First-principles data

## electron-attachment-induced NH₃ loss from gas-phase TiF(NH₃) giving TiF⁻
r2SCAN-D4//ωB97X-D3(BJ) results
remark: not checked against measurements; a ground state's spin is unsure
thermochemical threshold energy at 0 K: 0.28 eV

## the gas-phase ion-pair formation e⁻ + CrOBr3 → CrBr3⁺ + O⁻ + e⁻
CCSD(T)//ωB97X-D3(BJ) results
remark: not checked against measurements; some of this molecule's thresholds have a large triples correction; a ground state's spin is unsure
thermochemical threshold energy at 0 K: 12.74 eV